Task: estimate the scalar-relativistic r²SCAN result for an isolated Re⁰–Pb⁰ atom pair (lowest electronic state found, the interaction energy over the bare nuclei's repulsion) (remark: not checked against measurements; lacks spin-orbit coupling, which matters here).
Answer: screening function (1.2 Å apart) 0.00202, screening function (1.3 Å apart) 0.00144, screening function (1.4 Å apart) 0.00103, screening function (1.5 Å apart) 0.000727, screening function (1.6 Å apart) 0.000509 and screening function (1.8 Å apart) 0.000219

Q: What does LDA give for Pca2₁ HfO2 with 3.12% Sr on cation sites, compensated by vacancies on 1.56% of O sites (clamped to the polar phase's (001) plane at -2% biaxial strain, in its own lowest orientation, one quasi-random Hf31SrO63 cell) (remark: not checked against measurements)?
A: The shortest edge of the pseudocubic cell is 4.882 Å, the middle edge of the pseudocubic cell is 5.089 Å and the longest edge of the pseudocubic cell is 5.213 Å.

Q: What does r²SCAN+rVV10 give for the reaction O-H* + HfBr4 → O-HfBr3* + HBr (first ligand exchange) on hydroxylated α-Al2O3(0001) surface (15.3 bridging OH nm⁻²) (1.37 nm² cell)?
A: The zero-point correction to the activation barrier (from the adsorbed state) is -0.19 eV, the zero-point correction to the transition-state energy (relative to the separated reactants) is -0.17 eV, the zero-point correction to the adsorption energy before reaction is 0.02 eV and the zero-point correction to the reaction energy (from the separated reactants to the separated products) is -0.16 eV.

Task: estimate the optB88-vdW//rev-vdW-DF2 result for the elementary step CH2CHC* → CH2* + CHC* on the Co/Si termination of CoSi(100) in the presence of 15.4 preadsorbed Si atoms/nm² (1.17 nm² cell) (remark: not checked against measurements; the surface itself rearranges).
Answer: reaction energy (each species adsorbed separately) -0.15 eV

Task: estimate the B3LYP-D4/C-PCM result for the fourth transition state in the aqueous cleavage of the Si-N bond of Si(NH2)F2-NHSiH3 (a cluster model of silicon nitride) by acid hydrolysis with H3O⁺ (3 further explicit waters, etchant at 1 mol/L, associative path; at this point: Si-O forms).
Answer: Si-N distance (bond to the leaving group) 1.934 Å, magnitude of the imaginary frequency 80 cm-1, Si-O distance (forming bond) 2.777 Å and angle between the forming bond and the bond to the leaving group 83 degrees

Q: What does r²SCAN+rVV10 give for a short-circuited Al(001)/PbZr0.5Ti0.5O3(001)/Al(001) capacitor with a tetragonal P4mm film (17 cation planes thick, ending in PbO, ordered alloy, fcc Al strained to fit the film, abrupt single-domain model, at the interface that the polarization points toward) (remark: not checked against measurements; an electrode reconstructed)?
A: The areal density of contacts from the film's O to the electrode's Al is 3.1 per nm², the shortest length of contacts from the film's O to the electrode's Al is 1.85 Å, the mean length of contacts from the film's O to the electrode's Al is 1.85 Å, the areal density of contacts from the film's Pb to the electrode's Al is 6.3 per nm², the shortest length of contacts from the film's Pb to the electrode's Al is 2.79 Å and the mean length of contacts from the film's Pb to the electrode's Al is 2.79 Å.

Q: What does ωB97M-V//PBE0-D3(BJ) give for the gas-phase reaction CH2CHCHCCCH2 → CH2CCHCCCH2 + H (remark: not checked against measurements)?
A: The reaction enthalpy at 298 K is 373.6 kJ/mol.

Q: What does G0W0 from r²SCAN + r²SCAN relaxation energies give for interstitial Au in α-Si3N4 [P31c] (remark: a lower state may be missing; spin-orbit coupling matters here, and is left out; less sure for a partly filled d or f shell; the host's gap may be too narrow; not converged with the cell's size; not checked against measurements)?
A: The transition level above valence band (+1/0) is 3.85 eV and the transition level above valence band (0/-1) is 4.12 eV.

Q: What does r²SCAN+rVV10 give for the band of the antisymmetric Ru-O stretch of O bonded to three Ru (2 modes per cell) at the reacting site after the step MoO2Cl2 → MoOCl2* + O* on clean Ru(0001) (1.0 nm² cell) (remark: not checked against measurements; the product may have lower forms)?
A: The infrared intensity (per cell, field normal to the surface) is 0.0 km/mol.

Q: What does ωB97M-V//ωB97X-D3(BJ) give for the gas-phase dissociation In(O)Me⁺ → InMe⁺ + O (remark: not checked against measurements)?
A: The dissociation energy at 0 K is 2.30 eV.

Task: estimate the r²SCAN+rVV10 result for the reaction MoO2Cl2 → MoOCl2* + O* at a full inhibitor layer of ethanol (bound by EtOH → C2H5O* + ½ H2; 5.9 per nm²) on bare Mo(110) (1.54 nm² cell) (remark: not checked against measurements; from a constrained structure, not a true saddle; the inhibitors move aside, over an unknown barrier; the top may be a constrained point on the way into the layer).
Answer: transition-state energy (relative to the separated reactants) -0.94 eV and shift of the transition-state energy by the inhibitor (inhibited less uninhibited surface, each at its best site) 4.22 eV

Task: estimate the PBE0-D3(BJ)/SMD//B3LYP-D4 result for the H3PO4-promoted aqueous-phase hydrolysis of the Si-Ge linkage in the SiH2(GeH3)-GeH3 cluster representing SiGe (3 further explicit waters, etchant at 1 mol/L, direct path with no adduct) (remark: this method missed its lab check; ωB97M-V's barriers for Ge and SiGe are far above those from measured etch rates).
Answer: Gibbs energy barrier at 25 °C (largest rise from the reactants or any minimum reached first) 134.4 kJ/mol and log10 of the Eyring rate per bond in s⁻¹ (25 °C, 1 mol/L of etchant) -10.8

Task: estimate the PBEsol on rescaled r²SCAN geometries (VASP) result for Sb_In at the ISF on the (111) plane in cubic InSb [F-43m, cubic] (charge 0) (remark: not checked against measurements; the reference site may not be converged).
Answer: segregation energy (on the site nearest the fault plane, negative if bound) -0.063 eV

Task: estimate the r²SCAN+rVV10 result for TaCl5 on amorphous InGaZnO4 with 6.9 OH/nm² (coverage 0.86 per nm², intact) (remark: one small patch, and a learned potential made the glass; the surface is metastable, as it has a lower form; at best metastable, as a reacted form is lower in r2SCAN+rVV10; a bond of the surface opens).
Answer: shortest bond from adsorbate Cl to surface In 2.59 Å, shortest bond from adsorbate Cl to surface Zn 2.31 Å, shortest bond from adsorbate Ta to surface O 1.82 Å, shortest hydrogen bond (O-H···Cl, from the surface's H to the acceptor) 2.35 Å and largest change in Ta-Cl bond length on adsorption 0.310 Å

Task: estimate the r²SCAN+rVV10 result for the reaction Hf(NMe2)4 → HfC8H24N4(H)* (in which the surface's O-H bond parts, with what it took from the surface in brackets; Hf(NMe2)4 = tetrakis(dimethylamido)hafnium) at a full inhibitor layer of butanethiol (bound by BuSH + OH* → C4H9S* + H2O; 3.3 per nm²), less one molecule per cell, on a-HfO2 with a surface OH coverage of 6.7 per nm² (1.19 nm² cell) (remark: not checked against measurements; one patch of a glass that a learned potential made).
Answer: reaction energy (from the separated reactants to the adsorbed products) -2.04 eV

Q: What does ωB97M-V/C-PCM//B3LYP-D4 give for the SiH2-Si + H2O2 reaction (aqueous Si-Si oxidation, Si(100) modeled as an edge of the H-terminated Si10 cage) (3 further explicit waters, etchant at 1 mol/L, multistep oxidation) (remark: this method missed its lab check)?
A: The Gibbs energy of the reactant complex relative to the separated reactants (25 °C) is 37.3 kJ/mol, the Gibbs energy of the intermediate relative to the separated reactants (with the bond whole, 25 °C) is 118.8 kJ/mol, the Gibbs energy of the second transition state relative to the separated reactants (Si-O forms, Si-Si breaks and O-O breaks, 25 °C) is 142.0 kJ/mol and the Gibbs energy of the product complex relative to the separated reactants (25 °C) is -437.8 kJ/mol.